ordered Ta1.5Nb0.5TiC3 (P3m1) | OFR2 | volume: 10.8 Å³/atom
PtPd2Al (I4/mcm) | EAM (force field) (remark: doubtful) | bulk modulus: 202 GPa